Task: estimate the r2SCAN meta-GGA result for TaAlB4 (P6/mmm).
Answer: majority-minus-minority spin polarisation of the current 0.00 %, smallest principal value of the plasma frequency tensor 4.29 eV, largest principal plasma frequency 5.20 eV, resistivity × mean free path (ρλ) 18.0 10⁻¹⁶ Ω m², best-axis ρλ product 16.3 10⁻¹⁶ Ω m² and resistivity × electron MFP, worst axis 22.7 10⁻¹⁶ Ω m²

Task: estimate the r2SCAN meta-GGA result for the (010) surface of ordered Sn0.875Ge0.125O2 (Immm).
Answer: surface energy σ 1.26 J/m^2

Q: What does r2SCAN meta-GGA give for LiInTe2 (Pmc21)?
A: The optical permittivity ε_opt is 6.39.

Q: What does HSE06 hybrid DFT give for K2InAlSn4 (Cc)?
A: The calculated smallest direct gap is 1.20 eV.

Task: estimate the r2SCAN meta-GGA result for Ti5O8 (C2/m).
Answer: calculated energy band gap 0.00 eV

Q: What does r2SCAN meta-GGA give for Ag2BeSiTeSe3 (P1)?
A: The calculated energy band gap is 1.71 eV.

Task: estimate the DFT (PBEsol) result for the (103) surface of Ti4Nb2GaAlH2 (I4/mmm).
Answer: surface energy σ 2.26 J/m^2

Q: What does r2SCAN+rVV10 give for Te2Se (C2) (temperature: 300)?
A: The lattice contribution to the c-axis thermal conductivity at 300 K from Boltzmann transport theory at the r2SCAN level is 2.83 W/mK.

Q: What does Boltzmann equation in PET-MAD, on a structure that the potential relaxed and DFT didn't give for MgGeN2 (I-42d) (temperature: 300)?
A: The average lattice thermal conductivity at 300 K from the Boltzmann transport equation with a machine-learned potential is 62.45 W/mK, the κL along the highest-κL direction (BTE, MLIP, 300 K) is 64.44 W/mK, the min. principal κL (300 K, BTE, MLIP) is 61.45 W/mK, the κL,max/κL,min at 300 K (MLIP, BTE) is 1.05, the directionally averaged lattice thermal conductivity κL of the isotopically pure crystal at 300 K from the phonon BTE with an ML potential is 70.03 W/mK and the mean relative phonon linewidth at 300 K (BTE, machine-learning potential) is 0.36 %.

Task: estimate the r2SCAN meta-GGA result for ordered Mg0.5Cd0.5P2 (F222) (carriers: holes, per-atom: 0.1).
Answer: r2SCAN-calculated critical temperature for superconductivity at a hole doping level of 0.1 per atom 6.7 K, superconducting critical temperature Tc at a hole doping of 0.1 per atom (anisotropic theory, r2SCAN) 7.3 K, e-ph coupling parameter for 0.1 doped holes per atom using the r²SCAN functional 0.81 and r2SCAN logarithmically averaged phonon energy ħω_log at a doping of 0.1 holes per atom 13.2 meV

Q: What does HSE06 hybrid DFT give for Be3CoS4 (I-42m)?
A: The calculated smallest direct gap is 3.18 eV.

Q: What does r2SCAN meta-GGA give for CaZrO2 (P63/mmc)?
A: The magnetization M is 0.00 Bohr magnetons per atom.